| Compound | Space group | Case | Method | Remark | Result |
|---|---|---|---|---|---|
| La2PtNi3As4 | C222 | cobalt replacing nickel (5-fold site), 1 in 9 | DFT (PBEsol) | - | electronic DOS in a window of about ±0.4 eV centered on the Fermi energy 0.500 states/eV per atom |
| A15 Nb3Al | Pm-3n | - | r2SCAN meta-GGA | - | electronic DOS in a window of about ±0.4 eV centered on the Fermi energy 1.224 states/eV per atom |
| Fr2CoF6 | Fm-3m | cesium replacing francium, 25% Cs | DFT (PBEsol) | - | electronic DOS in a window of about ±0.4 eV centered on the Fermi energy 0.483 states/eV per atom; spin polarization around the Fermi energy -91.14 %; total spin magnetic moment of the cell 2 Bohr magnetons; largest local magnetic moment (spin contribution) 0.771 Bohr magnetons |
| ScNiGa4 | P21/m | indium replacing gallium (2-fold site), 1 in 16 | HSE06 hybrid DFT | - | electronic DOS in a window of about ±0.4 eV centered on the Fermi energy 0.231 states/eV per atom |
| RhPd2In4 | I4/mmm | neutral Pd-on-In antisite, 28-atom cell | DFT (PBEsol) | - | electronic DOS in a window of about ±0.4 eV centered on the Fermi energy 0.450 states/eV per atom |
| NbIrCo2 | P4/mmm | neutral niobium vacancy, 32-atom cell | mBEEF | - | electronic DOS in a window of about ±0.4 eV centered on the Fermi energy 0.877 states/eV per atom |
| 1T-TaS2 | - | zinc replacing tantalum, 25% Zn | vdW-DF3-opt1 | - | electronic DOS in a window of about ±0.4 eV centered on the Fermi energy 0.279 states/eV per atom |
| TaNbAu | P4/nmm | - | r2SCAN meta-GGA | - | electronic DOS in a window of about ±0.4 eV centered on the Fermi energy 0.676 states/eV per atom; ΔE_mix vs. P4/nmm Nb2Au and P4/nmm Ta2Au 3.013 meV atom⁻¹ |
| BaNbNiAs2 | I-4m2 | neutral barium vacancy, 25-atom cell | DFT (PBEsol) | - | electronic DOS in a window of about ±0.4 eV centered on the Fermi energy 0.595 states/eV per atom |
| Co6NiCu5 | Pm | iron replacing cobalt (site 3 of 6), 1 in 12 | GAM | - | electronic DOS in a window of about ±0.4 eV centered on the Fermi energy 1.016 states/eV per atom; spin polarization around the Fermi energy -71.74 %; total spin magnetic moment of the cell 23.82 Bohr magnetons; largest local magnetic moment (spin contribution) 2.894 Bohr magnetons |
| Sr2Pd4SnSb3 | P-4m2 | neutral antimony vacancy (5-fold site), 30-atom cell | DFT (PBEsol) | - | electronic DOS in a window of about ±0.4 eV centered on the Fermi energy 0.503 states/eV per atom |
| NbWMo2Se8 | Imm2 | - | HSEsol | - | electronic DOS in a window of about ±0.4 eV centered on the Fermi energy 0.194 states/eV per atom |
| Ta2Ru | P-3m1 | Nb substituting for Ta (next to 5 Ru and 3 Ta), 1 in 24 | HISS | - | electronic DOS in a window of about ±0.4 eV centered on the Fermi energy 0.251 states/eV per atom |
| Ir4Si5 | P21/m | tin replacing iridium (next to 3 Ir and 7 Si), 1 in 16 | HSE06 hybrid DFT | - | electronic DOS in a window of about ±0.4 eV centered on the Fermi energy 0.136 states/eV per atom |
| SrAg4Zn | P3m1 | calcium replacing strontium, 1 in 9 | HSE06 hybrid DFT | - | electronic DOS in a window of about ±0.4 eV centered on the Fermi energy 0.349 states/eV per atom |
| Pt4Cu2Al9 | P-1 | - | OFR2 | - | electronic DOS in a window of about ±0.4 eV centered on the Fermi energy 0.215 states/eV per atom |
| AgCuIn4 | Fmmm | neutral copper vacancy, 24-atom cell | HSE06 hybrid DFT | - | electronic DOS in a window of about ±0.4 eV centered on the Fermi energy 0.347 states/eV per atom |
| Sn4Bi2P | R-3m | neutral tin interstitial, 28-atom cell | HSE06 hybrid DFT | - | electronic DOS in a window of about ±0.4 eV centered on the Fermi energy 0.331 states/eV per atom |
| NbMo2CrN4 | P3m1 | oxygen replacing nitrogen (next to 6 Mo), 1 in 16 | DFT (PBEsol) | - | electronic DOS in a window of about ±0.4 eV centered on the Fermi energy 0.537 states/eV per atom |
| K2HfTaO6 | Fm-3m | calcium replacing potassium, 1 in 8 | HSE06 hybrid DFT | - | electronic DOS in a window of about ±0.4 eV centered on the Fermi energy 0.338 states/eV per atom |
| La8PtAs3Te4 | R-3m | selenium replacing tellurium (site 1 of 2), 1 in 8 | HSE03 | - | electronic DOS in a window of about ±0.4 eV centered on the Fermi energy 0.517 states/eV per atom |
| NiCuAl3 | P3m1 | neutral antisite copper on the nickel sublattice, 30-atom cell | vdW-DF-C09 | - | electronic DOS in a window of about ±0.4 eV centered on the Fermi energy 0.210 states/eV per atom |
| Cu5Si | Cm | zinc replacing silicon, 1 in 6 | HSE06 hybrid DFT | - | electronic DOS in a window of about ±0.4 eV centered on the Fermi energy 0.217 states/eV per atom |
| In6Al7 | R-3m | neutral Al vacancy (12-fold site), 26-atom cell | HSE12s | - | electronic DOS in a window of about ±0.4 eV centered on the Fermi energy 0.366 states/eV per atom |
| 6H-BaRuO3 | P63/mmc | - | TASK | - | electronic DOS in a window of about ±0.4 eV centered on the Fermi energy 0.616 states/eV per atom |
| LaMnOTe2 | C2/m | Sb substituting for Te (3-fold site), 1 in 12 | r2SCAN meta-GGA | not the ground state | electronic DOS in a window of about ±0.4 eV centered on the Fermi energy 0.213 states/eV per atom; total spin magnetic moment of the cell 23.64 Bohr magnetons; largest local magnetic moment (spin contribution) 4.120 Bohr magnetons |
| Nb4Co3Rh | Fmm2 | - | r2SCAN meta-GGA | - | electronic DOS in a window of about ±0.4 eV centered on the Fermi energy 0.997 states/eV per atom |
| Pd2Sn4Sb | R-3m | - | r2SCAN+rVV10 | - | electronic DOS in a window of about ±0.4 eV centered on the Fermi energy 0.445 states/eV per atom |
| ikunolite (Bi4S3) | - | - | HSE06+D3(BJ) | - | electronic DOS in a window of about ±0.4 eV centered on the Fermi energy 0.140 states/eV per atom |
| Pt6Ga8Si | R-3 | neutral gallium vacancy (11-fold site), 30-atom cell | DFT (PBEsol) | - | electronic DOS in a window of about ±0.4 eV centered on the Fermi energy 0.248 states/eV per atom |
| NbAu2 | P6/mmm | cobalt replacing gold, 1 in 18 | vdW-DF2 | - | electronic DOS in a window of about ±0.4 eV centered on the Fermi energy 0.433 states/eV per atom |
| BaNi2Al9 | P6/mmm | Zn substituting for Ni, 1 in 4 | LAK | - | electronic DOS in a window of about ±0.4 eV centered on the Fermi energy 0.382 states/eV per atom |